4H-silicon carbide, point defect S_C, 4H polytype, charge +1, spin 1/2, on the hexagonal site of C, about Cs symmetry, nucleus: S with 4 Si at 2.18 to 2.31 Å, part of the defect, 2.31 Å from the atom with the most spin / hybrid DFT (HSE06) (remark: the isotropic part lacks core polarization) / smallest-magnitude principal value of the ³³S hyperfine tensor: 50.5 MHz / ³³S A-tensor eigenvalue with the middle absolute value: 51.1 MHz / largest-magnitude principal value of the ³³S hyperfine tensor: 55.1 MHz
3C-gallium phosphide, S_P–Va_Ga center, charge -1, spin 1/2, about Cs symmetry, nucleus: S with 3 Ga at 2.34 to 2.35 Å, part of the defect, 3.77 Å from the atom with the most spin / hybrid DFT (HSE06) (remark: the isotropic part lacks core polarization) / smallest-magnitude principal value of the ³³S hyperfine tensor: -0.67 MHz / ³³S A-tensor eigenvalue with the middle absolute value: -1.46 MHz / largest-magnitude principal value of the ³³S hyperfine tensor: -1.70 MHz